Simulation summary

According to DFT-PBEsol, the band of the O-H stretch of OH bonded to Ta (3 modes per cell) on amorphous Ta2O5 with 4.7 OH per nm² (1.3 nm² cell) (remark: such values missed their lab check in r2SCAN+rVV10; one small patch, and a learned potential made the glass) has an intensity-weighted ⟨ν̃_harm⟩ of 3735 cm^-1. According to DFT-r2SCAN, an O atom (bonded to 3 In and 1 Zn; 2.34 Å from the defect) at an O vacancy holding one H (charge -1; as H on metal; the missing O was bonded to 3 In and 1 Ga; nearest metals Ga at 1.6 Å, In at 1.7 Å, In at 2.3 Å, In at 2.5 Å and Ga at 3.7 Å) in amorphous indium gallium zinc oxide with an atomic ratio of In:Ga:Zn = 3:2:1 (remark: not checked against measurements; a learned potential made the glass; it may ionize in a larger cell; metals trap two of the electrons, and in HSE06 such forms are almost never as stable as charge +1; without the cell's charged background, about 0.2 eV higher per unit of positive charge; with the core hole its sign may differ) has an O 1s XPS binding energy shift (initial-state approximation) referenced to the mean of all O sites in the defect-free film of -0.17 eV and an initial-state contribution to the O 1s binding energy shift, referenced to the same atom with no defect present of -0.13 eV.